First-principles data

* monoclinic Nb2O5 (P2/m, monoclinic), -1% uniaxial strain along [010]: HSE06@PBE theoretical E_g^dir 4.538 eV [experiment: unstrained Nb2O5 (orthorhombic, Pbam): band gap = 3.5 eV]